Computed values

r2SCAN+rVV10 predicts that triclinic niobium trisulfide has an elastic tensor component C24 of -0.5 GPa, an elastic tensor component C25 of 0.9 GPa, an elastic tensor component C26 of -0.2 GPa, an elastic tensor component C34 of 1.0 GPa, an elastic tensor component C35 of 1.6 GPa and an elastic tensor component C36 of 0.0 GPa.
r2SCAN predicts that monoclinic Au2Sr3Si4 [C2/m] has an elastic tensor component C46 of -5.4 GPa.
r2SCAN predicts that SrAu3In3 [Pmmn] has an elastic tensor component C44 of 17.0 GPa, an elastic tensor component C55 of 18.6 GPa and an elastic tensor component C66 of 36.4 GPa.
r2SCAN predicts that monoclinic Cs2Ca2P6O18·2H2O [P21/c] has an elastic tensor component C46 of -0.3 GPa.
r2SCAN predicts that orthorhombic Ga2InMg5 [Imm2] has an elastic tensor component C44 of 20.8 GPa, an elastic tensor component C55 of 30.2 GPa and an elastic tensor component C66 of 19.2 GPa.
r2SCAN predicts that Na2Dy2B2TeO10 [P21/c] has an elastic tensor component C44 of 49.0 GPa, an elastic tensor component C55 of 42.8 GPa, an elastic tensor component C66 of 48.3 GPa, an elastic tensor component C15 of -3.5 GPa, an elastic tensor component C25 of 8.7 GPa and an elastic tensor component C35 of -36.1 GPa.
r2SCAN predicts that EuOs4B4 [P42/n] has an elastic tensor component C16 of 21.9 GPa.
r2SCAN gives HfVFe [Imma] an elastic tensor component C44 of 76.5 GPa, an elastic tensor component C55 of 88.1 GPa and an elastic tensor component C66 of 71.5 GPa.
r2SCAN gives ZrTiPd2 [P21/m] an elastic tensor component C46 of 1.4 GPa.
r2SCAN predicts that monoclinic Zr2OS3 [C2/m] has an elastic tensor component C11 of 106 GPa, an elastic tensor component C12 of 38.2 GPa, an elastic tensor component C13 of 34.8 GPa, an elastic tensor component C22 of 122 GPa, an elastic tensor component C23 of 12.5 GPa and an elastic tensor component C33 of 153 GPa.
r2SCAN predicts that tetragonal In2ZnTi3 [P4/mmm] has an elastic tensor component C11 of 197 GPa, an elastic tensor component C12 of 49.0 GPa, an elastic tensor component C13 of 70.3 GPa, an elastic tensor component C33 of 169 GPa, an elastic tensor component C44 of 87.0 GPa and an elastic tensor component C66 of 44.5 GPa.
r2SCAN predicts that cubic AlCoMnNb [F-43m] has an elastic tensor component C11 of 392 GPa, an elastic tensor component C12 of 129 GPa and an elastic tensor component C44 of 132 GPa.